First-principles data

Task: estimate the RPBE//rev-vdW-DF2 result for the reaction NH2* → NH* + H* on Al-terminated γ-TiAl(110) (remark: not checked against measurements).
Answer: ΔE of reaction with adsorbates at infinite separation -0.31 eV

Task: estimate the scalar-relativistic MP2 result for an isolated neutral Cr–Os atom pair (lowest-energy state found, zero impact parameter, as a function of c.m. collision energy) (remark: not checked against measurements).
Answer: minimum internuclear distance at a collision energy of 300 eV 0.842 angstrom, minimum internuclear distance at a collision energy of 1000 eV 0.636 angstrom and minimum internuclear distance at a collision energy of 3000 eV 0.4585 angstrom